First-principles data

Within HSE06+D3(BJ), C10H10F4N2Zn (P21/c) is found to have an average electron effective mass of 2.60 mₑ.
AlNb4Ti5 (P4/mmm) (constrained to the Ti5W4Al lattice) was studied in v2-sregTM, where its theoretical E_gap equals 0.00 eV.
Within DFT (PBEsol), HfN4VZr2 (C2) (magnetic moments reversed on every other (110) plane) is found to have a mean atomic volume of 11.0 Å³/atom.
CuInO (P21/m) was studied in DFT (PBEsol), where its heat of formation equals -0.45 eV per atom.
CaFeOsP2 (I-4m2) was studied in DFT (PBEsol), where its mass density equals 7.711 g/cm^3, its ⟨d_NN⟩ equals 2.434 angstrom, its lattice parameter a equals 3.938 angstrom, its unit-cell edge length c equals 9.669 angstrom and its mean distance d_avg of the 4 nearest atoms from the Os site equals 2.277 angstrom.
Within MACE-MPA-0 (machine-learned potential), Ba2O5Y2 (C2/m) is found to have a lowest q = 0 optical phonon frequency ν_opt (minus sign if imaginary) of 80.54 1/cm.
Within DFT (r2SCAN), CoHf2Zr (Cmc21) (ε_[100] = -1.6%, uniaxial) is found to have a mean atomic volume of 19.2 Å³/atom.
Within EAM (force field), Fe2Co2Al7 (C2/m) is found to have a lowest q = 0 optical phonon frequency ν_opt (minus sign if imaginary) of 21.55 1/cm.
BiCa2IrO6 (R-3) was studied in DFT (r2SCAN), where its bulk modulus B_0 equals 122 GPa.
Within DFT (r2SCAN), Al2S3 (Imm2) is found to have a mean atomic volume of 21.8 Å³/atom.
AgHgRbSe2 (I-4m2) was studied in mBEEF (remark: doubtful), where its direction-averaged hole mass m_h (harmonic mean) equals 1.579 mₑ.
Within DFT (r2SCAN), Bi2GeO5 (Cmc21) (-2% isotropic strain within the (100) plane) (remark: doubtful) is found to have a direction-averaged hole mass m_h (harmonic mean) of 1.562 mₑ.
Ni2B (I4/mcm) was studied in SCAN, where its DOS within ~0.2 eV of E_F equals 0.573 states/eV per atom.
Within SOGGA11, NiRhTa4 (I422) is found to have a mean atomic volume of 16.8 Å³/atom.
Within PET-OMat-S (machine-learned potential), AuIn2Ni2 (I4mm) is found to have a mean atomic volume of 17.3 Å³/atom.
Within DFT (PBEsol), RhCo3 (P-6m2) (-1% uniaxial strain along [0001]) is found to have a lattice parameter a of 2.559 angstrom, a unit-cell edge length c of 7.991 angstrom, a mass density of 10.25 g/cm^3, a ⟨d_NN⟩ of 2.450 angstrom, a shortest Rh–neighbor distance in the first coordination shell of 2.556 angstrom and a first-shell Rh bond distance (max.) of 2.559 angstrom.
Within hybrid DFT (HSE06), Ti2Pd2GaSb (Pmn21) is found to have a theoretical E_gap of 0.82 eV.
Within PBEsol+D3, Hg3Se2Te (Cmc21) (ε_[001] = -3%, uniaxial) is found to have a theoretical E_gap of 0.00 eV.
Within DFT-LDA, Hf2Se4Te2Zr (P-3m1) (biaxially strained by +1.5% in the (0001) plane, cell otherwise fixed) is found to have a theoretical E_gap of 0.00 eV.
Within PBEsol+DMFT, CsScMnI6 (P312) (-1.5% biaxial strain in the (0001) plane) is found to have a theoretical E_gap of 2.13 eV.
Within DFT (r2SCAN), As2Ca3PS3Y3 (Cm) is found to have a mean atomic volume of 24.0 Å³/atom.
Within r2SCAN+D3(BJ), In3Te4 (R-3m) (+3% uniaxial strain along [0001]) is found to have a lattice parameter a of 4.255 angstrom, a unit-cell edge length c of 42.48 angstrom, a mass density of 6.394 g/cm^3, a ⟨d_NN⟩ of 2.934 angstrom, a shortest In–neighbor distance in the first coordination shell of 2.864 angstrom and a first-shell In bond distance (max.) of 3.219 angstrom. Experimentally, unstrained In3Te4 (hR7, R-3m) has a = 4.27, c = 40.9 Å.
Within DFT (PBEsol), SrRhH6 (R-3m) is found to have a heat of formation of -0.11 eV per atom.
Within DFT (PBEsol), rutile iridium oxide is found to have a c33 of 667.1 GPa, a c44 of 112.2 GPa and a Poisson's ratio (Voigt–Reuss–Hill average) of 0.344.